Computed values

1. Sr2BaAl [P4mm]: PBEsol (remark: without LO-TO splitting) highest-frequency Γ mode without LO–TO splitting 178 cm^-1
2. NiAs-type MgTe [No. 194], +1.5% shear strain between [1-100] and [11-20]: PBEsol (remark: without LO-TO splitting) highest-frequency Γ mode without LO–TO splitting 306 cm^-1
3. Zr2W2C3 [Imm2]: PBEsol (remark: without LO-TO splitting) highest-frequency Γ mode without LO–TO splitting 740 cm^-1
4. Cu₂As [No. 129]: PBEsol (remark: without LO-TO splitting) highest-frequency Γ mode without LO–TO splitting 234 cm^-1